Calculated properties

- an isolated pair of neutral O and Nb atoms, lowest electronic state found: scalar-relativistic r2SCAN E(HOMO) at a distance of 1 Å -3.29 eV, E(HOMO) at a distance of 1.1 Å -3.57 eV, E(HOMO) at a distance of 1.2 Å -3.58 eV, E(HOMO) at a distance of 1.3 Å -3.69 eV, E(HOMO) at a distance of 1.4 Å -3.88 eV
- 3C-SiC (space group F-43m), interstitial H next to interstitial H, in its lowest form at each charge: DFT-HSE06 (remark: the pair may not be bound; not checked against measurements) ΔE_f (q = +2, E_F = E_VBM) at a hydrostatic volume change ΔV/V_0 = -1.5% 96 meV, ΔE_f (q = +2, E_F = E_VBM) at a hydrostatic volume change ΔV/V_0 = +1.5% -100 meV, change in defect formation energy at +2% biaxial strain in the (001) plane, most favorable orientation, charge state +2, Fermi level at the VBM 112 meV, E_form(ε = -1%) − E_form(ε = 0), uniaxial σ ∥ [110], q = +2, E_F = E_V, lowest-energy orientation 143 meV, E_form(ε = +1%) − E_form(ε = 0), uniaxial σ ∥ [110], q = +2, E_F = E_V, lowest-energy orientation -13 meV
- gaseous PClBr2⁺, doublet, cation of: dibromochlorophosphine: ωB97X-D3(BJ) P-Cl internuclear distance 1.948 angstrom, distance between the central P atom and a coordinating Br atom 2.108 angstrom, θ_Br-P-Br 112 deg, θ(Br–P–Cl) 111 deg
- Pca2₁ ZrO2 with Gd on 12.5% and Ta on 12.5% of the cation sites, fully relaxed, one Zr24Gd4Ta4O64 special quasirandom structure (SQS), single-domain, x_1 along the long axis and x_3 along P, with P referenced to fluorite: DFT-r2SCAN (remark: not checked against measurements) elastic constant C44 78 GPa, elastic constant C55 65 GPa, elastic constant C66 108 GPa
- gaseous CoOCl, name: chlorooxocobalt: ωB97M-V without VV10//ωB97X-D3(BJ) (remark: not checked against measurements) mean static electronic polarisability 7.03 Å3
- wurtzite GaN with B on 8.33% of the cation sites, (0001) film at +3% biaxial strain, one quasi-random Ga44B4N48 cell: DFT-r2SCAN (remark: the same calculation in r2SCAN+rVV10 missed its lab check) high-frequency relative permittivity ε_∞ perpendicular to c 5.65, ε_∞,∥ 5.57
- decomposition of SiHI* into SiH* and I* over Ni/Si-terminated NiSi(010) (lattice constants ordered b < a < c): r2SCAN+rVV10//rev-vdW-DF2 (remark: the same calculation in rev-vdW-DF2 missed its lab check) barrier height from the adsorbed reactant to the transition state 0.24 eV
- TiO2:Al (rutile, 2 Al_Ti + 1 V_O in 8 f.u.), (110) film, biaxial strain ε = +2%, minimum-energy configuration among those sampled, Cm space group: HSE06 on r2SCAN+rVV10 geometries (remark: not checked against measurements) calculated E_g 3.84 eV